Q: What does GGA-PBE give for Ir₃VO₈ (Cmmm)?
A: The formation energy is -1.2 eV per atom.

Q: What does SevenNet-l3i5 (machine-learned potential) give for Sr₂TaSnO₆ (P4/mmm)?
A: The formation energy is -2.5 eV per atom.

Task: estimate the r2SCAN+rVV10 result for HfTiW₂Si₄ (Pmm2) (remark: doubtful: it includes the strain energy of another functional's geometry).
Answer: formation energy -0.2 eV per atom

Task: estimate the r²SCAN result for ordered Mg₀.₇₅Zn₀.₂₅O (Pm3̄m) (remark: doubtful: it includes the strain energy of another functional's geometry).
Answer: formation energy -2.7 eV per atom

Q: What does optB88-vdW give for MoSiC2 (R3m)?
A: The formation energy is 0.2 eV per atom.

Task: estimate the GGA-PBEsol result for PtIrGeSi (Pmn2₁) (remark: doubtful: it includes the strain energy of another functional's geometry).
Answer: formation energy -0.6 eV per atom

Task: estimate the WC result for Hf₃Co₃GeSi₂ (P6̄2m) (remark: doubtful: it includes the strain energy of another functional's geometry).
Answer: formation energy -0.8 eV per atom

Q: What does SevenNet-l3i5 (machine-learned potential) give for PbSi₅C₅Sn (P3m1)?
A: The formation energy is 0.2 eV per atom.

Task: estimate the LAK result for ZnPbBi₂ (P4/mmm) (remark: doubtful: it includes the strain energy of another functional's geometry).
Answer: formation energy 0.3 eV per atom

Q: What does GGA-PBEsol give for Zr2SC MAX phase (P63/mmc)?
A: The formation energy is -1.5 eV per atom.

Task: estimate the LDA result for PbAu2ZrSe4 (Imm2) (remark: doubtful: it includes the strain energy of another functional's geometry).
Answer: formation energy -0.3 eV per atom

Q: What does MACE-MPA-0 (machine-learned potential) give for LiNbS₃ (R3̄c)?
A: The formation energy is -0.8 eV per atom.

Task: estimate the PET-MAD-S 1.6 (machine-learned potential) result for ordered GaP₀.₂₅Sb₀.₇₅ (Pmm2).
Answer: formation energy -0.3 eV per atom

Task: estimate the GGA-PBEsol result for Ag₂PbHfO₄ (P3̄m1).
Answer: formation energy -1.2 eV per atom

Q: What does r²SCAN give for TiTa5Al2C4 (P3m1) (remark: doubtful: it includes the strain energy of another functional's geometry)?
A: The formation energy is -0.7 eV per atom.

Task: estimate the r²SCAN result for TaTi₃Si₃Ge (Pm).
Answer: formation energy -0.7 eV per atom

Task: estimate the LDA result for Pb₂OTe (P4̄m2).
Answer: formation energy -0.2 eV per atom

Task: estimate the LDA result for Zn5Se2Te3 (I-4m2).
Answer: formation energy -0.4 eV per atom

Task: estimate the revTPSS result for Ga3AlO6 (Cm) (remark: doubtful: it includes the strain energy of another functional's geometry).
Answer: formation energy -2.2 eV per atom

Task: estimate the MACE-MPA-0 (machine-learned potential) result for Pb2SnTiO6 (Imm2).
Answer: formation energy -2.0 eV per atom

Task: estimate the GGA-PBE result for CoMn (Pm3̄m).
Answer: formation energy 0.0 eV per atom

Q: What does PET-OMat-S (machine-learned potential) give for Fe₁₃Mn₃ (P4/mmm)?
A: The formation energy is 0.0 eV per atom.

Q: What does PW91 give for Zr₅TiN₆ (C2/m) (remark: doubtful: it includes the strain energy of another functional's geometry)?
A: The formation energy is -1.8 eV per atom.

Task: estimate the PET-OMat-S (machine-learned potential) result for Nb₄Pd₃P₈ (P4̄m2).
Answer: formation energy -0.5 eV per atom

Task: estimate the r²SCAN result for TaNbV₂O₁₀ (Pm).
Answer: formation energy -2.7 eV per atom

Task: estimate the PET-OMat-S (machine-learned potential) result for Pd3Si2 (P-6m2).
Answer: formation energy -0.4 eV per atom

Task: estimate the PW91 result for PtTiN₂ (R3̄m) (remark: doubtful: it includes the strain energy of another functional's geometry).
Answer: formation energy -0.1 eV per atom

Task: estimate the SCAN result for Ge₅C₃ (P4̄3m).
Answer: formation energy 0.6 eV per atom

Q: What does PBEsol+D3 give for CuGaBS₄ (I4̄) (remark: doubtful: it includes the strain energy of another functional's geometry)?
A: The formation energy is -0.5 eV per atom.

Task: estimate the GGA-PBEsol result for Ru₂Ag₂AlAs (P4mm).
Answer: formation energy 0.0 eV per atom

Q: What does GGA-PBE give for MoOBr (F-43m) (remark: not the ground state)?
A: The formation energy is -0.8 eV per atom.

Q: What does r²SCAN give for Pb₂Si₃C₃Sn₂ (R3m)?
A: The formation energy is 0.6 eV per atom.